Calculated properties

gas-phase reaction Al(N(CH3)2)2(MeCp) → Al(cyclo[C(CH2)CHCHCHCH])(N(CH3)2) + HN(CH3)2
functional: PBE0-D3(BJ)
remark: not checked against measurements
reaction enthalpy ΔrH at T = 298 K: 223.0 kJ mol⁻¹
ΔrS(298 K, 1 bar): 169 J/(mol K)

Al2Ca in Fd-3m, Cl_Ca
functional: r²SCAN + defect scattering theory
remark: not checked against measurements
residual resistivity increase per at.% of defects, dilute limit: 16.9 μΩ cm per at.%

gaseous MoCp2, name: bis(cyclopentadienyl)molybdenum
functional: B2GP-PLYP-D3(BJ)//ωB97X-D3(BJ)
remark: not checked against measurements
vertical electron affinity EA_v: 0.42 eV
adiabatic electron affinity: 0.76 eV
E(neutral) − E(anion) at the anion's equilibrium geometry: 0.83 eV

adsorbate-free Mo(110) surface, ordered monolayer of the alcohol C12H26O (R-OH → RO* + ½ H2, R = dodecyl), 4.77 molecules per nm², 1 per cell
functional: optB88-vdW on rev-vdW-DF2 geometries
remark: this kind of calculation missed its lab check; such changes were mostly too negative; noisy by about 0.05 eV
coating-induced work function change: -2.12 eV

Y2MgGe2 in P4/mbm, r2SCAN structure
functional: r²SCAN + Boltzmann transport with a constant relaxation time
remark: this method missed its lab check on Hall coefficients for a constant mean free path
ordinary Hall coefficient for B ∥ a and ωcτ ≪ 1 at 295 K (RH < 0 for electrons): -1.98 ×10⁻¹⁰ m³/C
normal Hall coefficient at 295 K in a weak magnetic field parallel to c (negative for n-type conduction): 19.0 ×10⁻¹⁰ m³/C
direction-averaged initial slope dρ_H/dB of the ordinary Hall resistivity at 295 K (negative if electron-like): 5.03 ×10⁻¹⁰ m³/C

amorphous In-Ga-Zn-O (In:Ga:Zn = 1:3:6), Zn atom (bonded to 4 O; 3.75 Å from the defect) at an O vacancy (charge 0; the missing O was bonded to 1 In and 2 Zn; nearest metals Zn at 1.6 Å, Zn at 1.7 Å, In at 1.9 Å, Zn at 3.0 Å and Zn at 3.0 Å)
functional: LAK on r²SCAN geometries
remark: such values missed their lab check; a learned potential made the glass; the sign means little, as η is near 1
⁶⁷Zn quadrupole coupling constant (C_Q): -13.8 MHz

InGaZnO4 in P2/m, Pt on Ga's site, Ga and Zn ordered in rows, charge 0, spin 1/2, about Cs symmetry, nucleus: Zn with 4 O at 1.98 to 2.01 Å, 3.11 Å from the atom with the most spin, mean of 2 alike
functional: HSE06
remark: the isotropic part lacks core polarization
⁶⁷Zn Fermi contact parameter a: -5.88 MHz
⁶⁷Zn anisotropic hyperfine constant b (A∥ = a + 2b): -0.79 MHz

4H-carborundum in P6_3mc, B_C–O_i, 4H polytype, charge +2, spin 1/2, on the quasi-cubic site of C, about Cs symmetry, nucleus: C with 4 Si at 1.86 to 1.91 Å, 3.13 Å from the atom with the most spin, mean of 2 alike
functional: HSE06
¹³C hyperfine A-tensor eigenvalue closest to zero: 1.30 MHz
principal ¹³C hyperfine coupling constant of intermediate magnitude: 1.49 MHz
A(¹³C) principal value (largest in magnitude): 13.6 MHz
core-polarization contribution to the ¹³C isotropic hyperfine coupling constant: -4.18 MHz

clean alpha-phase Al2O3(0001) substrate after XeF2 adsorption, coverage 0.73 per nm², intact
functional: r²SCAN+rVV10
remark: at best metastable, as a reacted form is lower in r2SCAN+rVV10
net Bader charge of the adsorbate: -0.10 e
adsorption-induced vacuum level shift: -0.02 eV

model 4 of a 4H-SiC slab with SiO2-covered polar surfaces, Si atom (bonded to 4 C at 1.83 to 1.90 Å; 1.8 Å from the defect's centre; 1.4 Å into the 4H-SiC from the interface at the C face (000-1) of 4H-SiC) at a C dangling bond (backed by three Si) (charge 0; spin moment 1 μB; 1.0 Å into the 4H-SiC from the interface at the C face (000-1) of 4H-SiC) in a stack
functional: r²SCAN ΔSCF on HSE06 geometries
remark: atoms' shifts narrowly missed their lab check; one small model of the interface; the mean of any spin-split line; the frozen core made Si's shifts 12% too large in test molecules
Si 2p BE shift vs. the same atom without the defect: -0.04 eV

TaBr3(ads) → TaBr2(ads) + Br(ads) on Al-terminated Al3Ta(110)
functional: optB88-vdW//rev-vdW-DF2
remark: the same calculation in rev-vdW-DF2 missed its lab check
intrinsic activation energy of the surface step, from the adsorbed reactant: 0.28 eV

amorphous Si3N4 with 4.3 NH2 and 4.3 NH per nm², surface N atom (bonded to H and 2 Si, and to Si of the adsorbate; 1.0 Å below the adsorbate-free surface's top heavy atom) beside intact adsorbed SiH2I2, coverage 0.86 per nm²
functional: HSE06 ΔSCF on r²SCAN+rVV10 geometries
remark: its lab check passed, but had no case like this; one small patch, and a learned potential made the glass; the surface is metastable, as it has a lower form; partly dissociated, with a bond stretched by over 18%
nitrogen 1s ionisation energy referred to the adsorbate-free surface's vacuum level after calibration against a single measured line: 402.55 eV
N 1s CLS relative to the substrate component: 1.48 eV